DFT results

Task: estimate the r2SCAN meta-GGA result for LiHSe in Cc, monoclinic.
Answer: minimum optical phonon frequency ω_min at the Γ point (imaginary modes negative) 80.05 cm-1

Experiment gives unstrained Mg2SiO4 (forsterite) a refractive index of 1.67 (at 589 nm, single value for birefringent crystal). Experiment gives unstrained Mg2SiO4 (forsterite, Pnma) a size of the birefringence of 0.035 (at 589 nm, gamma minus alpha).
Q: What does AM05 give for spinel Mg2SiO4 (biaxially strained by -3.6% in the (001) plane)?
A: The minimum optical phonon frequency ω_min at the Γ point (imaginary modes negative) is 191.0 cm-1, the average ε_∞ is 3.015, the n_∞ (orientational average) is 1.736 and the birefringence n_∥ − n_⊥ relative to the optic axis is 0.028.

Task: estimate the rigid-ion Morse (force field) result for ZnCaO2 in Cmcm, orthorhombic.
Answer: minimum optical phonon frequency ω_min at the Γ point (imaginary modes negative) -73.04 cm-1

Task: estimate the HSE06 hybrid DFT result for CdSb2 in P-3m1.
Answer: minimum optical phonon frequency ω_min at the Γ point (imaginary modes negative) 84.93 cm-1